Computed values

When a C atom (in a molecule with no bond to the surface; bonded to 3 H and C; 0.5 Å below the adsorbate-free surface's top heavy atom) of intact adsorbed GaEt3 on amorphous SiO2 with 4.1 OH per nm² (coverage 0.69 per nm²) is calculated with PBEsol ΔSCF on r²SCAN+rVV10 geometries (remark: its lab check passed, but had no case like this; one small patch, and a learned potential made the glass; the surface is metastable, as it has a lower form), the core-level C 1s binding energy (from the vacuum level of the adsorbate-free surface, calibrated to one measured line) is 289.84 eV.